compound  symmetry  method  result
CPZr3  Cmcm, orthorhombic  optB88-vdW  density of states within about 0.2 eV of the Fermi level 0.427 states/eV per atom
CoPd3  Cmmm, orthorhombic  DFT-PBEsol  density 11.44 g/cm³; mean distance to the nearest neighbour 2.683 Å; lattice constant a 5.365 Å; lattice constant b 7.576 Å; lattice constant c 2.701 Å; mean distance from the Pd site to its 12 nearest neighbours 2.687 Å
InSc2Se  R-3m, rhombohedral  DFT-PBEsol  calculated band gap 0.00 eV
InSSc2  R3m, rhombohedral  MACE-MPA-0 (machine-learned potential)  formation energy -1.14 eV per atom